formula	symmetry	system	method	remark	result
As1 Au1 H1 La1	P3m1	(11-20) slab, t_film = 10.8 Å	sX-LDA	-	ionization potential (IP) 4.44 eV
Ag1 Au1 Pt2 Sc4	R-3m	-	MACE-MPA-0 (machine-learned potential)	-	second-order elastic constant C44 32.82 GPa; ν (Hill average) 0.342; longitudinal wave speed cL in a polycrystal 3.916 km/s; transverse acoustic velocity vT in polycrystalline form 1.919 km/s; θD^el 241.1 K
Co1 Hf1 Si1	Pnma	(010) slab, t_film = 3.8 Å	DFT (LDA)	-	electron work function 4.42 eV
Ir1 O4 Ru1	I41md	(110) slab, t_film = 11.2 Å	DFT (LDA)	doubtful: it includes the strain energy of another functional's geometry	surface formation energy 2.53 J m-2
SrSiV2O8	P-3	-	DFT-HSE06	doubtful	electron effective mass 3.35 m_0
Al1 Ga1 Ti1	I41/amd	-	DFT-r2SCAN	-	lattice parameter a 3.937 Å; unit-cell edge length c 24.11 Å
CdOsF6	R-3	-	DFT-PBEsol	doubtful: differences from other cells or methods may come from unequal k-meshes, smearings or other settings	maximum local spin moment 1.152 Bohr magnetons
As1 Bi1 Cl2 Te2	Cm	-	HSE06+D3	-	mean As–neighbor distance (6 nearest neighbors) 2.871 Å; mean Bi–neighbor distance (6 nearest neighbors) 2.935 Å
TaMnRuGa	F-43m	neutral Mn vacancy, 32-atom cell, from the pure elements	MACE-MPA-0 (machine-learned potential)	-	formation energy E_f 1.21 eV
Nb1 Te8 Zr3	R-3m	atomically thin sheet, 1L	rVV10	-	energy of cleavage 0.39 J m-2
Ni4 Pd3 Pt1	I4/mmm	-	optB86b-vdW+SOC	-	net magnetization 0.51 μ_B/atom
As1 Ba4 P1	P4/mmm	-	WC	-	density of states within about 0.2 eV of the Fermi energy 0.752 states/eV per atom
As4 Ca1 Cu8	I4/m	(101) slab, t_film = 10.7 Å	DFT-HSE06	-	density of states within about 0.2 eV of the Fermi energy 0.299 states/eV per atom
Ag1 K1 O2	P2/m	-	DFT-PBEsol	-	polycrystalline shear modulus in the Voigt-Reuss-Hill approximation 22.18 GPa; VRH-averaged elastic modulus E 58.16 GPa; ν (Hill average) 0.311; longitudinal wave speed cL in a polycrystal 4.115 km/s; transverse acoustic velocity vT in polycrystalline form 2.155 km/s; θD^el 287.5 K
Au2 Bi1 Mg1	P4/mmm	(110) slab, t_film = 12.1 Å	HSE12s	-	calculated energy band gap 0.00 eV
P1 Ru1 S1	P21/c	-	DFT-HSE06	-	calculated lowest direct bandgap 1.932 eV